First-principles data

[PBEsol] lone Sn adatom at a step of Nb(110) whose edge runs along a close-packed row: energy at the step's foot relative to the terrace = -1.105 eV